Calculated properties

- Ge(110) with a monolayer of H (one on each outermost Ge atom), etch step (*Ge)(*GeH)2GeH + H2O(g) → (*Ge)(*GeH)2Ge(OH) + H2(g) (H2O replacing H), cell area 1.36 nm²: r2SCAN+rVV10 (remark: not checked against measurements) adsorption energy before reaction (negative if bound) -0.15 eV, reaction energy (from the separated reactants to the separated products) -0.05 eV, reaction energy (from the separated reactants to the adsorbed products, before desorption) -0.10 eV, desorption energy of the gaseous product 0.05 eV
- α-cristobalite SiO2(101) terminated by 4.9 non-geminal single silanol groups per nm², reaction O-Hf(NEtMe)3* + glycol → O-Hf(NEtMe)2(OCH2CH2OH)* + HNEtMe (co-reactant's ligand exchange; following O-H* + Hf(NEtMe)4 → O-Hf(NEtMe)3* + HNEtMe; the grafted Hf is bonded to one O and one OH of the surface), 1.63 nm² supercell: HSE06-D3(BJ)//r2SCAN+rVV10 (remark: not checked against measurements) adsorption energy before reaction (negative if bound) -0.99 eV, reaction energy (from the separated reactants to the separated products) -0.87 eV, reaction energy (from the separated reactants to the separated products, at the best site found) -1.27 eV, reaction energy (from the separated reactants to the adsorbed products, before desorption) -1.81 eV, desorption energy of the gaseous product 0.94 eV
- clean 2×1-reconstructed Si(001) surface containing rebonded SB steps, reaction AsH2C(CH3)3(g) → AsHC(CH3)3* + H* (dissociative adsorption) at two neighbouring rebonded atoms at a step's foot (bare Si and bare Si), 4.73 nm² supercell: rev-vdW-DF2//r2SCAN+rVV10 (remark: not checked against measurements; other bonds change too; the steps were kept buckled, though a level form with spins is lower in some methods) adsorption energy before reaction (negative if bound) -1.42 eV
- H-covered 4H-SiC(000-1) with bilayer steps, reaction CH3(g) + H* → CH4(g) (abstraction by a radical) at a surface Si atom at a step's edge, 2.62 nm² cell: ωB97M-V//r2SCAN+rVV10 (remark: not checked against measurements) adsorption energy before reaction (negative if bound) -0.15 eV, reaction energy (from the separated reactants to the separated products) -0.71 eV, reaction energy (from the separated reactants to the adsorbed products, before desorption) -0.88 eV, desorption energy of the gaseous product 0.17 eV
- clean Si(001)-2x1, reaction SbH3(g) → SbH2* + H* (dissociative adsorption; SbH2 goes to the Ge atom and H to the Si atom) at neighbouring atoms of two dimers in one row (bare Si and bare Ge), 2.36 nm² supercell: rev-vdW-DF2//r2SCAN+rVV10 (remark: not checked against measurements; the adsorbed state is at another site) adsorption energy before reaction (negative if bound) -0.85 eV
- a-HfO2 surface, OH coverage 6.7 nm⁻², reaction O-H* + MoO2Cl2 → O-MoO2Cl* + HCl (first ligand exchange), 1.19 nm² supercell: ωB97M-V//r2SCAN+rVV10 (remark: not checked against measurements; one patch of a glass that a learned potential made) adsorption energy before reaction (negative if bound) -1.87 eV, reaction energy (from the separated reactants to the separated products, at the best site found) -1.21 eV
- amorphous Al2O3 with 7.2 × 10¹⁴ F atoms/cm², etch step *AlF + HCl(g) → *AlF-Cl + H (on 1 O) (HCl splitting its H-Cl bond), at a site with one Al that starts bonded to F at 1.78, O at 1.80, O at 1.88, O at 1.88 and O at 1.88 Å, 1.11 nm² cell: RPBE//r2SCAN+rVV10 (remark: not checked against measurements; one patch of a glass that a learned potential made; one site of one small amorphous model; the surface is metastable, as it has a lower form) adsorption energy before reaction (negative if bound) -0.28 eV
- β-Si3N4(0001) with 6.0 NH2 and 6.0 NH per nm², etch step (*N)2GeF2 + HCl(g) → (*N)GeClF2 + *NH (HCl breaking the Ge-N back bond; once the site has reacted with 1 HF; Ge in place of the reacting Si atom; the site also has a dative bond to *NH2), 1.50 nm² cell: RPBE//r2SCAN+rVV10 (remark: not checked against measurements; a lower adsorbed state, with the proton already passed, may exist; a proton is already shared or passed in the adsorbed state) adsorption energy before reaction (negative if bound) -0.02 eV